Computed values

amorphous Al2O3 with 7.2 OH per nm², C atom (in a molecule with no bond to the surface; bonded to H, 2 C and Ru; C-C 1.41 to 1.42 Å, C-Ru 2.25 Å; one of 6 alike) of intact adsorbed (benzene)(1,3-cyclohexadiene)ruthenium, coverage 0.90 per nm²; r2SCAN ΔSCF on r2SCAN+rVV10 geometries (remark: not checked against measurements; one small patch, and a learned potential made the glass; the surface is metastable, as it has a lower form); core-level C 1s binding-energy shift (relative to C bonded to H, 2 C and Ru in gaseous Ru(C6H6)(chd), a mean over 6 such atoms) -0.51 eV; initial-state part of the C 1s shift (relative to C bonded to H, 2 C and Ru in gaseous Ru(C6H6)(chd), a mean over 6 such atoms) 0.15 eV; final-state (screening) part of the C 1s shift (relative to C bonded to H, 2 C and Ru in gaseous Ru(C6H6)(chd), a mean over 6 such atoms) -0.66 eV
amorphous SiO2 (OSiMe3: 2.1 nm⁻², OH: 2.1 nm⁻²), C atom (in C3H6O2; bonded to 2 O and C, and to C of the surface) of reacted EtCOOH (turned into C4H9O2 (with CH3 from the slab, on Si)), adsorbate coverage of 0.69 per nm²; HSE06 ΔSCF on r2SCAN+rVV10 geometries (remark: not checked against measurements; one small patch, and a learned potential made the glass; the surface is metastable, as it has a lower form; other products may be lower); core-level C 1s binding-energy shift (relative to C bonded to 2 O and C in gaseous EtCOOH) -2.47 eV
amorphous Si2N2O terminated with 1.7 NH2, 3.4 OH and 3.4 NH per nm², C atom (in CH3O3S, which has no bond to the surface; bonded to 3 H and S) of reacted MeSO3H (split into CH3O3S (with no bond to the surface) and H (on N)), adsorbate coverage of 0.85 per nm²; HSE06 ΔSCF on r2SCAN+rVV10 geometries (remark: not checked against measurements; one small patch, and a learned potential made the glass; the surface is metastable, as it has a lower form; other products may be lower); core-level C 1s binding-energy shift (relative to C bonded to 3 H and S in gaseous MeSO3H) -2.02 eV
p(2×2) asymmetric-dimer reconstruction of clean Si(100), C atom (in C2H6N; bonded to 3 H and N; one of 2 alike) of the adsorbed product of the step Ti(NMe2)4 → Ti(NMe2)3* + NMe2*, adsorbate coverage of 0.85 per nm²; r2SCAN ΔSCF on r2SCAN+rVV10 geometries (remark: not checked against measurements; the product may have lower forms); core-level C 1s binding-energy shift (relative to C bonded to 3 H and N in gaseous Ti(NMe2)4, a mean over 8 such atoms) -0.27 eV; initial-state part of the C 1s shift (relative to C bonded to 3 H and N in gaseous Ti(NMe2)4, a mean over 8 such atoms) 1.30 eV; final-state (screening) part of the C 1s shift (relative to C bonded to 3 H and N in gaseous Ti(NMe2)4, a mean over 8 such atoms) -1.57 eV
SiO2 on the polar faces of 4H-SiC (model 4), C atom (bonded to 1 C at 1.64 Å and 3 Si at 1.91 to 1.94 Å; 1.5 Å from the defect's centre; 1.3 Å into the 4H-SiC from the interface at the Si face (0001) of 4H-SiC) at a regular C-C bond with added NH (charge 0; 0.1 Å into the 4H-SiC from the interface at the Si face (0001) of 4H-SiC) in a stack; HSE06 ΔSCF (remark: atoms' shifts narrowly missed their lab check; one small model of the interface; a bond of the stack has broken; the named bond stays whole, and another breaks); core-level C 1s binding-energy shift (relative to the mean line inside the 4H-SiC without the defect) 0.66 eV
zinc blende BAs, arsenic antisite on the boron site adjacent to carbon at the arsenic position (As_{B}–C_{As}), charge -1, atom: C with 3 B at 1.63 to 1.68 Å and 1 As at 2.16 Å, part of the defect; HSE06 ΔSCF on r2SCAN geometries (remark: such values missed their lab check; one k-point can split like atoms by about 0.3 eV; less sure, as charge may have moved towards the hole); core-level C 1s binding-energy shift (relative to C on As's site at charge -1) -0.97 eV
AlN(0001), with NH2 on three in four of the top Al atoms and NH3 on the rest, C atom (bonded to 3 H and C; one of 3 alike) of intact adsorbed AlEt3, coverage 1.00 per nm²; HSE06 ΔSCF on r2SCAN+rVV10 geometries (remark: not checked against measurements; the slab has an unscreened polarization field); core-level C 1s binding-energy shift (relative to C bonded to 3 H and C in gaseous AlEt3) -2.13 eV
clean (0001) surface of cobalt, C atom (bonded to O, and to 3 Co of the surface) of intact adsorbed CO, adsorbate coverage of 1.19 per nm²; r2SCAN ΔSCF on r2SCAN+rVV10 geometries (remark: not checked against measurements); core-level C 1s binding-energy shift (relative to C bonded to O in gaseous CO, after adding the adsorbate-free surface's work function) -6.11 eV; initial-state part of the C 1s shift (relative to C bonded to O in gaseous CO, after adding the adsorbate-free surface's work function) 0.21 eV; final-state (screening) part of the C 1s shift (relative to C bonded to O in gaseous CO, after adding the adsorbate-free surface's work function) -6.32 eV
bare Ru(0001), C atom (bonded to 3 H and C; one of 3 alike) of intact adsorbed dicobalt hexacarbonyl tert-butylacetylene, coverage 0.63 per nm²; r2SCAN ΔSCF on r2SCAN+rVV10 geometries (remark: not checked against measurements; partly dissociated, with a bond stretched by over 18%; a charge-transfer final state, so the main line may lie higher); core-level C 1s binding-energy shift (relative to C bonded to 3 H and C in gaseous CCTBA, after adding the adsorbate-free surface's work function) -1.50 eV; final-state (screening) part of the C 1s shift (relative to C bonded to 3 H and C in gaseous CCTBA, after adding the adsorbate-free surface's work function) -1.55 eV
structurally distorted (100)-oriented cubic TaN with a bare surface, C atom (bonded to 2 H, C and Ga; one of 2 alike) of intact adsorbed GaEt3, adsorbate coverage of 0.65 per nm²; PBEsol ΔSCF on r2SCAN+rVV10 geometries (remark: not checked against measurements; the thin slab distorts; the surface is metastable, as it has a lower form; the slab is probably too thin, so it may be 0.4 eV off; the hole is probably overscreened in this small cell); core-level C 1s binding-energy shift (relative to C bonded to 2 H, C and Ga in gaseous GaEt3, after adding the adsorbate-free surface's work function) -1.41 eV
amorphous HfO2 with 6.7 F per nm², C atom (bonded to 3 H and N; one of 6 alike) of intact adsorbed HfCp(NMe2)3, coverage 0.84 per nm²; r2SCAN ΔSCF on r2SCAN+rVV10 geometries (remark: not checked against measurements; one small patch, and a learned potential made the glass; the surface is metastable, as it has a lower form); core-level C 1s binding-energy shift (relative to C bonded to 3 H and N in gaseous HfCp(NMe2)3) 0.37 eV; initial-state part of the C 1s shift (relative to C bonded to 3 H and N in gaseous HfCp(NMe2)3) 1.50 eV; final-state (screening) part of the C 1s shift (relative to C bonded to 3 H and N in gaseous HfCp(NMe2)3) -1.13 eV
clean GaN(10-10), C atom (bonded to 3 H and In; C-In 2.17 Å) of intact adsorbed InMe3, adsorbate coverage of 1.01 per nm²; HSE06 ΔSCF on r2SCAN+rVV10 geometries (remark: not checked against measurements; at best metastable, as a reacted form is lower); core-level C 1s binding-energy shift (relative to C bonded to 3 H and In in gaseous InMe3) -1.13 eV
clean (111) surface of rhodium, C atom (in C2H5N; bonded to 2 H and N, and to Rh of the surface) of the adsorbed product of the step NMe2* → MeN=CH2* + H* (earlier: NMe2 is adsorbed alone), adsorbate coverage of 1.01 per nm²; r2SCAN ΔSCF on r2SCAN+rVV10 geometries (remark: not checked against measurements; the product may have lower forms); core-level C 1s binding-energy shift (relative to C bonded to 3 H and N in gaseous HNMe2, after adding the adsorbate-free surface's work function) -2.26 eV; initial-state part of the C 1s shift (relative to C bonded to 3 H and N in gaseous HNMe2, after adding the adsorbate-free surface's work function) 1.56 eV; final-state (screening) part of the C 1s shift (relative to C bonded to 3 H and N in gaseous HNMe2, after adding the adsorbate-free surface's work function) -3.82 eV
bare (10-10) face of beta-Si3N4, C atom (in CH3Ga; bonded to 3 H and Ga) of reacted GaMe3 (split into CH3Ga (on N) and 2 × CH3 (on Si)), adsorbate coverage of 0.76 per nm²; r2SCAN ΔSCF on r2SCAN+rVV10 geometries (remark: not checked against measurements; other products may be lower); core-level C 1s binding-energy shift (relative to C bonded to 3 H and Ga in gaseous GaMe3) 1.00 eV; initial-state part of the C 1s shift (relative to C bonded to 3 H and Ga in gaseous GaMe3) 2.13 eV; final-state (screening) part of the C 1s shift (relative to C bonded to 3 H and Ga in gaseous GaMe3) -1.13 eV
bare Mo(110), C atom (in C14H20HfO; bonded to H and 2 C, and to 2 Mo of the surface; one of 3 alike) of reacted Hf(MeCp)2Me(OMe) (rearranged), coverage 0.65 per nm²; r2SCAN ΔSCF on r2SCAN+rVV10 geometries (remark: not checked against measurements; other products may be lower); core-level C 1s binding-energy shift (relative to C bonded to H, 2 C and Hf in gaseous Hf(MeCp)2Me(OMe), a weighted mean over 8 such atoms, after adding the adsorbate-free surface's work function) -1.08 eV; initial-state part of the C 1s shift (relative to C bonded to H, 2 C and Hf in gaseous Hf(MeCp)2Me(OMe), a weighted mean over 8 such atoms, after adding the adsorbate-free surface's work function) 1.45 eV; final-state (screening) part of the C 1s shift (relative to C bonded to H, 2 C and Hf in gaseous Hf(MeCp)2Me(OMe), a weighted mean over 8 such atoms, after adding the adsorbate-free surface's work function) -2.53 eV
clean (111) surface of palladium, C atom (in C3H9Si; bonded to 3 H and Si; one of 3 alike) of reacted SiHMe3 (split into C3H9Si (on Pd) and H (on Pd)), adsorbate coverage of 0.95 per nm²; r2SCAN ΔSCF on r2SCAN+rVV10 geometries (remark: not checked against measurements; other products may be lower); core-level C 1s binding-energy shift (relative to C bonded to 3 H and Si in gaseous SiHMe3, after adding the adsorbate-free surface's work function) -1.47 eV; initial-state part of the C 1s shift (relative to C bonded to 3 H and Si in gaseous SiHMe3, after adding the adsorbate-free surface's work function) 0.82 eV; final-state (screening) part of the C 1s shift (relative to C bonded to 3 H and Si in gaseous SiHMe3, after adding the adsorbate-free surface's work function) -2.29 eV